{"formula": "TiCrN2", "sg": "P3m1", "xc": "PET-OMat-S (machine-learned potential)", "lowest Γ-point phonon frequency excluding acoustic modes (imaginary reported as negative) [1/cm]": 140.1}
{"formula": "ordered YPt4Ga0.5Al0.5", "sg": "Cmmm", "xc": "LDA", "theoretical bandgap [eV]": 0.0}